[PBEsol] WCrTi4N6 (C2/m, monoclinic) (remark: doubtful: it includes the strain energy of another functional's geometry): formation energy referenced to the Immm phases of Ti2CrN3 and Ti2WN3 = 2.803 meV/atom